Calculated properties

pristine Cu(111), reaction RuCp2 → Ru(C5H5)* + C5H5* (RuCp2 = bis(cyclopentadienyl)ruthenium), A = 0.88 nm² per cell by r²SCAN+rVV10 (remark: the saddle may be that of another motion) -> Bader charge on the reacting Cu atom in the transition state 0.09 e, Bader charge on the reacting Ru atom in the transition state 0.61 e